Computed values

Calculations on Fe3NiN (Pm-3m) (+1.5% uniaxial strain along [110]) with DFT-PBEsol yield a DOS spin polarization near E_F of -46.03 %, a max. atomic spin moment m_s of 2.291 Bohr magnetons, a strain energy of 1.271 meV/atom and a uniaxial stress (+ tensile, − compressive) of 3.071 GPa.